PBEsol predicts that Ga$_{5}$Al$_{2}$N$_{5}$AsP (space group No. 8) has a cell volume per atom of 13.5 Å³ per atom.